orthorhombic GdBiCo2O6 in Pmc21, No. 26 / r2SCAN / largest atom-resolved magnetic moment: 6.86 μ_B / μ_0M: 0.76 T / ferromagnetic stabilization energy relative to the lowest competing magnetic order: -1 meV per magnetic atom
monoclinic Y2MnTiO6 in P21/c, No. 14 / r2SCAN+U / largest atom-resolved magnetic moment: 4.17 μ_B / μ_0M: 0.00 T / ferromagnetic stabilization energy relative to the lowest competing magnetic order: -3 meV per magnetic atom
orthorhombic VCrNi4 in Pmmm, No. 47 / r2SCAN / largest atom-resolved magnetic moment: 2.41 μ_B / μ_0M: 0.00 T / absolute spin polarisation at the Fermi level: 0.0 % / ferromagnetic stabilization energy relative to the lowest competing magnetic order: -250 meV per magnetic atom
cubic Rb2HgNiF6 in Fm-3m, No. 225 / r2SCAN / largest atom-resolved magnetic moment: 1.68 μ_B / μ_0M: 0.00 T / ferromagnetic stabilization energy relative to the lowest competing magnetic order: -18 meV per magnetic atom
orthorhombic Ti3Fe2CoAs3 in Amm2, No. 38 / r2SCAN / largest atom-resolved magnetic moment: 2.23 μ_B / μ_0M: 0.00 T / absolute spin polarisation at the Fermi level: 0.0 % / ferromagnetic stabilization energy relative to the lowest competing magnetic order: -42 meV per magnetic atom
rhombohedral CeCo2Ni in R-3m, No. 166 / r2SCAN / largest atom-resolved magnetic moment: 1.61 μ_B / μ_0M: 0.00 T / absolute spin polarisation at the Fermi level: 0.0 %
hexagonal FeCo2Ir2 in P63/mmc, No. 194 / r2SCAN / largest atom-resolved magnetic moment: 2.94 μ_B / μ_0M: 0.21 T / absolute spin polarisation at the Fermi level: 25 % / ferromagnetic stabilization energy relative to the lowest competing magnetic order: -55.1 meV per magnetic atom
orthorhombic AcMn2GeN in Cmcm, No. 63 / r2SCAN / largest atom-resolved magnetic moment: 3.27 μ_B / μ_0M: 0.00 T / ferromagnetic stabilization energy relative to the lowest competing magnetic order: -311.6 meV per magnetic atom
Cu2ThO4 in I41/a / r2SCAN / largest atom-resolved magnetic moment: 0.60 μ_B / μ_0M: 0.00 T / ferromagnetic stabilization energy relative to the lowest competing magnetic order: -14.3 meV per magnetic atom
ZnCoO(PO4) in C2/c / r2SCAN+U / largest atom-resolved magnetic moment: 2.95 μ_B / μ_0M: 0.00 T / ferromagnetic stabilization energy relative to the lowest competing magnetic order: -137 meV per magnetic atom
Rb2Nb2F11 in I4/mmm / r2SCAN (remark: the magnetic order is undecided) / largest atom-resolved magnetic moment: 0.22 μ_B / μ_0M: 0.04 T / ferromagnetic stabilization energy relative to the lowest competing magnetic order: 1 meV per magnetic atom
tetragonal K2NiVF6 in P4/mmm, No. 123 / r2SCAN+U+rVV10 / largest atom-resolved magnetic moment: 2.22 μ_B / μ_0M: 0.00 T / ferromagnetic stabilization energy relative to the lowest competing magnetic order: -39 meV per magnetic atom